DFT results

At the DFT-r2SCAN level, LaMgZn2 in P63/mmc shows an imaginary part of the interband dielectric function at 0.5 eV of 28, an imaginary part of the interband dielectric function at 0.75 eV of 22, an imaginary part of the interband dielectric function at 1 eV of 38, an imaginary part of the interband dielectric function at 1.25 eV of 36, an imaginary part of the interband dielectric function at 1.5 eV of 36 and an imaginary part of the interband dielectric function at 2 eV of 27.

According to r2SCAN+rVV10, Sr3GaSb3 in P21/c has a dE_g/dP of -41.0 meV/GPa, a calculated slope of Eg versus the natural logarithm of volume of 1.61 eV, a calculated slope of the minimum direct gap vs. ln(V/V0) of 1.42 eV and a bulk modulus of elasticity of 39.3 GPa. Experimentally, it has a bulk modulus of 39.4 GPa (speed of sound).

At the DFT-r2SCAN level, TaMnRuGe in F-43m shows an elastic shear modulus of 121 GPa, an E-modulus of 313 GPa, a Poisson ratio of 0.30, a density of 12.4 g cm⁻³, a bulk modulus of elasticity of 258 GPa and a universal anisotropy of 0.01.

According to DFT-r2SCAN, PdPt14Al in Amm2 has an average QTAIM charge of Pd of -0.07 e, an average QTAIM charge of Pt of -0.15 e and an average QTAIM charge of Al of 2.15 e.